First-principles data

Q: What does r2SCAN+rVV10 give for In2Ir5K2Sn8 (No. 164)?
A: The net spin moment is 0.00 Bohr magnetons per atom.